{"compound": "BrPS2Zn4", "space_group": "I-42m", "method": "r²SCAN", "volume per atom [Å3/atom]": 21}
{"compound": "Al2NbTi3", "space_group": "P-3m1", "method": "r²SCAN", "bulk modulus B_0 [GPa]": 130}
{"compound": "BGaO4Zn(1 1 0)", "space_group": "Pnma", "method": "r²SCAN", "surface energy [J m-2]": 0.9}
{"compound": "Nb10O23(2 0 -1)", "space_group": "C2/m", "method": "r²SCAN", "surface energy [J m-2]": 0.9}